harmonic transition-state theory on rev-vdW-DF2 gives the reaction HI* → H* + I* on Ru(0001) precovered with 1.3 dmpd per nm² (1.59 nm² cell, dmpd: 2,4-dimethylpentadienyl) (remark: this method missed its lab check on clean surfaces' barriers; the saddle is mainly another motion than the bond's breaking) a log10 of the site-normalized backward rate constant in s⁻¹ at unit coverages, 300 °C of -8.3.
harmonic transition-state theory on r²SCAN+rVV10//rev-vdW-DF2 predicts that the reaction SiH4* + F* → SiH3* + HF* on Ir(211) precovered with 12.8 F per nm² (1.09 nm² cell) (remark: the same calculation in rev-vdW-DF2 missed its lab check on clean surfaces' barriers; the layer rearranges into a higher form than its reference, and a lower one may exist; an adsorbed state may be short-lived; a pose with a barely broken bond is lower; the products may have a lower form, or attract) has a log10 of the site-normalized backward rate constant in s⁻¹ at unit coverages, 300 °C of -1.0.